PBEsol predicts that Ga3PAs2 (11-20) (space group #156) (t_film = 3.9 Å) has an ionisation energy of 5.33 eV.

PBE gives ordered Si0.25Ge0.75 (11-20) (space group #156) (4.0 Å thick hydrogen-passivated film) an ionisation energy of 5.46 eV.

HSE06 gives a two-dimensional crystal of ScSbSe2Te (space group #160) (1 ML) (remark: doubtful) an ionisation energy of 6.30 eV.

LDA gives a two-dimensional crystal of ordered SnS0.5Se0.5 (space group #26) (2L) (remark: doubtful) an ionisation energy of 4.54 eV.

PBEsol predicts that Zr2MgO5 (001) (space group #63) (t_film = 15.6 Å) has an ionisation energy of 5.40 eV.

r2SCAN+rVV10 gives a two-dimensional crystal of BiSbTe3 (space group #12) (1 ML) an ionisation energy of 5.26 eV.

PBEsol predicts that a two-dimensional crystal of Sb4AsTe4Br (remark: doubtful) has an ionisation energy of 5.27 eV.

PBEsol gives Li4C2PN3 (110) (space group #38) (t_film = 6.0 Å) an ionisation energy of 4.75 eV.